SrPd₂InSi (P4/nmm), neutral Sr-site vacancy (V_Sr), 30-atom simulation cell by DFT (r2SCAN) -> N(E) within ~0.4 eV of E_F 0.484 states/eV per atom
V₄MnAl (P4/mmm), vanadium-site Zr (Zr_V) (next to 4 Al, 1 Mn and 9 V), site fraction 1/16 by DFT-PBEsol -> N(E) within ~0.4 eV of E_F 1.041 states/eV per atom